DFT (PBEsol) run on monoclinic In3GaAsP3 in Pm, No. 6 finished: volume per atom = 24.7 Å3/atom